{"formula": "Li₂GeO₃", "sg": "Cc", "xc": "r2SCAN", "electron effective mass [m_0]": 0.51}
{"formula": "BeSiBiSb", "sg": "Cc", "xc": "LDA", "remark": "doubtful", "electron effective mass [m_0]": 0.16}